1. Ba₂GeSi₂ (C2/m): r²SCAN electronic DOS at the Fermi energy 0.39 per eV per atom
2. NaPbSI (R3m): r2SCAN shifted to the HSE06 gap + SOC long-wavelength index of refraction 2.53, ε∞ 6.38, n(589 nm) 2.83, birefringence in the long-wavelength limit 0.065, birefringence at 589 nm 0.143, photon energy hν at the 1 per micron onset of direct absorption 2.38 eV
3. Cu₂ZrSeS₂ (C2/m): r2SCAN shifted to the HSE06 gap long-wavelength index of refraction 3.05, ε∞ 9.28, n(589 nm) 3.63, birefringence in the long-wavelength limit 0.073, birefringence at 589 nm 0.129, photon energy hν at the 1 per micron onset of direct absorption 1.55 eV
4. Ca₆Rh₂Pt (Immm): r²SCAN mean imaginary part of the interband dielectric function from 800 to 2500 nm 32
5. Na₂TiS₃ (C2/m): HSE06 theoretical smallest direct gap 2.27 eV, theoretical fundamental gap including spin–orbit effects 2.05 eV
6. CaFeAl₉ (P6₃/mmc): r²SCAN reflectance at a wavelength of 450 nm 67 %, reflectance at a wavelength of 550 nm 63 %, reflectance at a wavelength of 633 nm 63 %, reflectance at a wavelength of 650 nm 63 %
7. Ir2FeAl (Fm-3m): r²SCAN PDOS(EF) of iridium 5d orbitals per eV per atom of Ir 0.30, PDOS(EF) of iron 3d orbitals per eV per atom of Fe 1.17, PDOS(EF) of aluminum 3p orbitals per eV per atom of Al 0.089
8. MgIn4Bi2 (Cmmm): r2SCAN+rVV10 worst-axis ρ0λ 12.3 ×10⁻¹⁶ Ω m²
9. Ba2Zn4AlGe3 (P-4m2): r²SCAN size of the Al NMR quadrupolar coupling CQ 12.8 MHz, maximum aluminum nuclear quadrupole resonance (NQR) frequency 3.83 MHz
10. K3Na3PbI8 (R-3m): r2SCAN+rVV10 mean Bader effective charge QB of K 0.82 e, mean Bader effective charge QB of Na 0.87 e, mean Bader effective charge QB of Pb 1.00 e, mean Bader effective charge QB of I -0.76 e
11. Y₃BBi (Cmmm): r2SCAN+rVV10 electronic DOS at the Fermi energy 0.42 per eV per atom
12. NaAgPb2Br6 (R3): r2SCAN shifted to the HSE06 gap + SOC long-wavelength index of refraction 2.13, ε∞ 4.56, n(589 nm) 2.27, birefringence in the long-wavelength limit 0.033, birefringence at 589 nm 0.043, Abbe number Vd 9.8